Calculations on MgZr2H6 in P-3m1 with PBEsol yield a net magnetic moment μ of 0.0 μB/atom.